First-principles data

Formula  Space group  Case  Theory  Result
Mn₃NbFe₂  P4/mmm  -  HISS  volume per atom 17 A^3/atom
Sr₂Zn₄GeSi₃  P4̄m2  (001) biaxial strain, ε = -1%  OFR2  electronic density of states near the Fermi level (within about 0.2 eV) 0.186 states/eV per atom; E_strain 1.914 meV per atom; average in-plane stress (tensile positive) -1.627 GPa